DFT results

| Crystal | Symmetry | System | Method | Shear modulus G [GPa] | E-modulus [GPa] |
|---|---|---|---|---|---|
| PaFe intermetallic | Cmcm | spin polarization neglected | r2SCAN+rVV10 | 28.5 | 80.5 |